First-principles data

[PET-OMAD-S (machine-learned potential)] tetragonal Sc₅Ru₄Ga (P4/mmm, No. 123), neutral vacancy on the Sc sublattice (site 2 of 3), 40-atom cell, from the pure elements: defect formation energy = 5.09 eV
[DFT (PBEsol)] cubic VPt₃ (Pm3̄m, No. 221), Mn atom occupying a vanadium lattice site, 1 in 8: density of electronic states g(E) within roughly 0.4 eV on either side of the Fermi level = 0.949 states/eV per atom, spin polarization near EF = 57.81 %, net magnetic moment of the simulation cell (spin only) = 12.29 μ_B, max. atomic spin moment ms = 3.930 μ_B
[HSE06 hybrid DFT] orthorhombic Cs₂AgNbS₄ (Fddd, No. 70), (0 1 0) surface, 14.1 Å film: E_surf = 0.18 J/m2
[r²SCAN+D3(BJ)] rhombohedral BaMgPdZn (R3m, No. 160), Cd atom occupying a Mg lattice site, 1 in 8: density of electronic states g(E) within roughly 0.4 eV on either side of the Fermi level = 0.520 states/eV per atom
[r2SCAN meta-GGA] tetragonal TiPd₄Ni₃Ge₄ (P4̄2m, No. 111), (0 0 1) surface, 12.8 Å film: net magnetization = 0.08 μB per atom
[DD-RSH-CAM] MgSeO4 (Pnma), Br substituting for O (site 3 of 3), 1 in 32: net magnetic moment of the simulation cell (spin only) = 1 μ_B, max. atomic spin moment ms = 0.366 μ_B
[DFT (PBEsol)] cubic strontium fluorotitanate (Fm3̄m, No. 225), In atom occupying a Ti lattice site, 1 in 4: net magnetic moment of the simulation cell (spin only) = 0.993 μ_B, max. atomic spin moment ms = 0.089 μ_B
[DFT (PBEsol)] orthorhombic InGaPAs (P222₁, No. 17), Sb atom occupying an As lattice site, 1 in 8: energy of substitution = 0.57 eV
[DFT (PBEsol)] Ti3Fe4Ga (P4/mmm), (110) surface, 10.3 Å film: net magnetization = 0.24 μB per atom
[r2SCAN meta-GGA] monoclinic CdHgMg₂SSe₃ (Cm, No. 8): ΔHf = -0.99 eV atom⁻¹
[DFT (PBEsol)] Pd4Si (Fdd2), Ge substituting for Si, 25% Ge: density of electronic states g(E) within roughly 0.4 eV on either side of the Fermi level = 0.509 states/eV per atom
[HSE06 hybrid DFT] SrMg4 (I4/m), (110) surface, 10.2 Å film: density of electronic states g(E) within roughly 0.2 eV on either side of the Fermi level = 0.641 states/eV per atom
[HSE06 hybrid DFT] tetragonal Fe₂MnGeN (I4/mcm, No. 140), (1 0 0) surface, 5.1 Å film (remark: not the ground state): net magnetization = 1.75 μB per atom
[DFT-LDA] monoclinic MoReS₄ (C2/m, No. 12) (remark: doubtful: it includes the strain energy of another functional's geometry): ΔHf = -0.82 eV atom⁻¹
[r2SCAN meta-GGA] trigonal Pb₆S₂Se₃Te (P3m1, No. 156), Sb atom occupying a Se lattice site (site 1 of 3), 1 in 12: a-axis length = 4.360 Å, c lattice constant = 21.39 Å, ⟨d⟩ from the doped site to its 6 NNs = 3.095 Å, relative change in mean atomic volume = 0.001 %
[r²SCAN+SOC] trigonal Ta₂NbCN₂ (P3m1, No. 156), (112̄0) surface, 8.9 Å film: vacuum work function = 4.46 eV